Calculated properties

Mo(CH2CHCHCH2)* + O* -> Mo(CH2CHCCH2)* + OH* on Mo (110)
functional: harmonic transition-state theory on optB88-vdW//rev-vdW-DF2
remark: the same calculation in rev-vdW-DF2 missed its lab check on barriers
log10(kf/s⁻¹) at 200 °C, per site at unit coverages: -4.7
log10(kf/s⁻¹) at 300 °C, per site at unit coverages: -1.5
log10(kf/s⁻¹) at 400 °C, per site at unit coverages: 0.8

the reaction CH* → C* + H* on Ru(10-15)
functional: harmonic transition-state theory on optB88-vdW//rev-vdW-DF2
remark: the same calculation in rev-vdW-DF2 missed its lab check on barriers
log10 of the forward rate constant in s⁻¹ at 200 °C: 4.4
log10 of the forward rate constant in s⁻¹ at 300 °C: 6.0
log10 of the forward rate constant in s⁻¹ at 400 °C: 7.1
log10 of the backward rate constant in site⁻¹ s⁻¹ at 300 °C and unit coverages: 5.3